Ir4RhLa8 (#166) was studied in DFT-r2SCAN, where its mass density equals 8.04 g/cm³, its decomposition energy ΔE_d (compound minus competing phases) equals 25 meV/atom, its cohesive energy E_c equals 5.72 eV atom⁻¹ and its electronic DOS g(E_F) equals 0.71 per eV per atom.